Compound; Symmetry; Theory; Theoretical smallest direct gap [eV]
W2S3Se; #8; PBE+D3(BJ); 1.518